Formula & Symmetry & Case & Functional & Result & experiment \\
\hline
Ca4Hg3Zn4F18 & P-1 & - & HSE & calculated minimum vertical gap between the valence and conduction bands 3.43 eV & - \\
Ba$_{3}$Ge$_{2}$O$_{4}$Te$_{3}$ & #160 & - & HSE & calculated band gap E$_{g}$ 2.10 eV & band gap 2.08 eV (trigonal) \\
Rh3PbBiS2 & R-3m & - & GGA-PBEsol & net magnetization 0.00 Bohr magnetons per atom & - \\
BaCuBi$_{3}$ & #221 & - & r²SCAN+rVV10 & calculated density 8.86 g cm⁻³; cohesive energy of the solid 3.05 eV/atom; DOS at the Fermi level 0.586 per eV per atom & - \\
PdSiSe & Pca21 & - & r²SCAN+rVV10 & V/N 17.7 Å^3/atom & - \\
W2Te3O15 & R-3c & - & r²SCAN & ΔE$_{f}$ -1.47 eV/atom & - \\
BaNiCo$_{2}$O$_{6}$ & #162 & temperature: 300 & Boltzmann equation in PET-MAD, on a structure that the potential relaxed and DFT didn't & average phonon thermal conductivity at 300 K from Boltzmann transport with an ML potential 20.46 W m-1 K-1; κ$_{L}$ along the highest-κ$_{L}$ direction (BTE, MLIP, 300 K) 28.83 W m-1 K-1; smallest principal value of the MLIP-based BTE lattice thermal conductivity tensor at 300 K 3.72 W m-1 K-1; MLIP-based Boltzmann-transport lattice thermal conductivity anisotropy (highest/lowest direction) at 300 K 7.75; Tr(κ$_{L}$)/3 of the isotope-pure crystal at 300 K from the phonon Boltzmann equation with an ML interatomic potential 21.07 W m-1 K-1; mean ratio of phonon linewidth to phonon frequency at 300 K from the Boltzmann equation with MLIP force constants 1.0 % & - \\
AlTaO$_{4}$ & #60 & - & HSE & static dielectric constant κ 32.4 & - \\